AlB₂As₃ (space group P3m1) by PET-MAD-S 1.6 (machine-learned potential) → lowest optical phonon at the zone centre (negative if imaginary) 84.09 cm⁻¹
CdCu₄Sc (space group F4̄3m), +2.4% (110) biaxial strain, out-of-plane dimension fixed by PET-MAD-S 1.6 (machine-learned potential) → lowest optical phonon at the zone centre (negative if imaginary) 110.7 cm⁻¹
Zn₃Hg₂S₃Te₂ (space group R3m) by PET-OMAD-S (machine-learned potential) → lowest optical phonon at the zone centre (negative if imaginary) 20.76 cm⁻¹
YRuIr (space group Imma), +3% biaxial strain in the (001) plane by PBEsol → lowest optical phonon at the zone centre (negative if imaginary) 24.41 cm⁻¹
InSnRbBr₄Cl₂ (space group C2) by r²SCAN+D3(BJ) → lowest optical phonon at the zone centre (negative if imaginary) -27.67 cm⁻¹, mean electronic relative permittivity 3.253, long-wavelength refractive index (mean over directions) 1.804
Ga₄PN₂Sb (space group R3m) by r2SCAN (remark: doubtful: the cells may differ in a second way, such as a distortion that only some of them made, so their differences needn't come from the stated change) → lowest optical phonon at the zone centre (negative if imaginary) 24.30 cm⁻¹
GaSrBS₄ (space group P4/nbm) by MACE-MPA-0 (machine-learned potential) → lowest optical phonon at the zone centre (negative if imaginary) 52.20 cm⁻¹
cassiterite (stannic oxide), ε_biax = -2% in the (110) plane by r2SCAN → lowest optical phonon at the zone centre (negative if imaginary) 83.23 cm⁻¹, mean lattice thermal conductivity at 300 K 47.35 W/(m K), lattice thermal conductivity across the c axis at 300 K 40.11 W/(m K), lattice thermal conductivity along the c axis at 300 K 61.84 W/(m K), mean lattice thermal conductivity at 300 K with a single isotope of each element 50.19 W/(m K); vs expt.: unstrained SnO2 (P42/mnm): thermal conductivity 30.3 W/(m K) (ceramic, 311 K, 98% SnO2, bulk density 6.62 g/cm3); unstrained SnO2 (rutile, P42/mnm): thermal conductivity 55 W/(m K) (in the basal plane); unstrained SnO2 (tetragonal, P42/mnm): thermal conductivity 51.4 W/(m K) (single crystal, along c, 298 K, laser flash)